Calculated properties

compound & method & remark & adsorption energy from the free atom (negative if bound) [eV] \\
\hline
lone sodium adatom on monolayer MoTe2 & HSE06+D3(BJ)//r²SCAN+rVV10 & the same calculation in r2SCAN+rVV10 missed its lab check on metal adatoms & -1.436 \\
lone antimony adatom on monolayer MoSe2 & HSE06+D3(BJ)//r²SCAN+rVV10 & not checked against measurements & -0.517 \\
a single Ru adatom on bare anatase TiO2(101) & HSE06+D3(BJ)//r²SCAN+rVV10 & the same calculation in r2SCAN+rVV10 missed its lab check on metal adatoms; it lies within the top layers, so is no ordinary adatom & -2.511 \\
a single Al adatom on Ru(0001) under 3% of biaxial tension & RPBE & the same calculation in r2SCAN+rVV10 missed its lab check on metal adatoms & -3.951 \\
lone Os ad-atom directly on TiN(100), with no layer in between & RPBE & the same calculation in r2SCAN+rVV10 missed its lab check on metal adatoms; the program warned about an electronic state & -3.658 \\
adsorbed Cu monomer on I-modified Pt(111) (¼ ML I) & r²SCAN+rVV10 & this method missed its lab check on metal adatoms; the slab's magnetism may be an artefact; the added element's arrangement is assumed & -4.037 \\
Sb adatom on W(110) & RPBE & not checked against measurements & -4.270 \\
single Co adatom on the Cu(100) surface alloy with 25 at.% Pd in the outermost layer & DFT (PBEsol) & the same calculation in r2SCAN+rVV10 missed its lab check on metal adatoms; the added element's arrangement is assumed & -3.718 \\
V adatom on Pd(100) & r²SCAN+rVV10 & this method missed its lab check on metal adatoms; the adatom is metastable, as it's lower once it enters or rearranges the surface; the slab's magnetism may be an artefact & -5.187 \\
Ga adatom on Ni(111) & RPBE & the same calculation in r2SCAN+rVV10 missed its lab check on metal adatoms & -2.963 \\
single W adatom on the Mo(110) surface alloy with 25 at.% Ge in the outermost layer & DFT (PBEsol) & the same calculation in r2SCAN+rVV10 missed its lab check on metal adatoms; the added element's arrangement is assumed & -6.492 \\